First-principles data

We ran hybrid DFT (HSE06) on an O vacancy with added H near the interface of amorphous HfO2 on amorphous In2O3 (0.0 Å into the amorphous HfO2 from interface 1) (remark: one site in one model; the defect moves or rebonds away from this site; a lower structure may be missing; the passivant doesn't stay bonded at the defect; its depth differs with its charge; not checked against measurements) and found that its binding energy (positive if bound) relative to interstitial H 5.4 Å into the amorphous HfO2 (Fermi level at the VBM of amorphous In2O3) is 0.06 eV, its binding energy (positive if bound) relative to interstitial H 5.4 Å into the amorphous HfO2 (Fermi level at mid-gap of amorphous In2O3) is 0.06 eV and its binding energy (positive if bound) relative to interstitial H 5.4 Å into the amorphous HfO2 (Fermi level at the CBM of amorphous In2O3) is 0.06 eV.